First-principles data

niobium oxydichloride (C2/c) by HSE => computed min. direct gap 1.92 eV
hexagonal LaCl3 (P63/m) by r²SCAN => enthalpy of formation -2.79 eV per atom [lab value: formation enthalpy = -254.9 kcal/mol (298 K, solution calorimetry)]
MnCrSbO6 (P4_2nm) by r²SCAN => magnetic moment 0.00 μ_B/atom
Li4RuO5 (I4/m) by r²SCAN => enthalpy of formation -1.73 eV per atom
Lu2S3 (R-3c) by r2SCAN+rVV10 => volume 23.4 Å³ per atom
Li2EuBe2Ge2 (R-3m) by r2SCAN+rVV10 => volume 16.5 Å³ per atom
Cs2SrCl4 (I4/mmm) by HSEsol => volume 38.2 Å³ per atom
CsLiCd3Te4 (Cm) by HSE => computed E_gap 1.86 eV
NaCuMnS2 (P2/m) by r²SCAN => enthalpy of formation -0.91 eV per atom
TlCuMnF6 (C2/c) by r²SCAN (remark: the magnetic order is undecided) => magnetic moment 0.00 μ_B/atom
SmNi4Cd (F-43m) by GGA-PBEsol => volume 14.1 Å³ per atom
manganese orthogermanate (I-42d) by r2SCAN+U => crystal density 4.44 g/cm^3 [lab value: Mn2GeO4 (high-pressure form, orthorhombic, Pbam): density = 5.69 g/cm³ (X-ray density, X-ray diffraction)]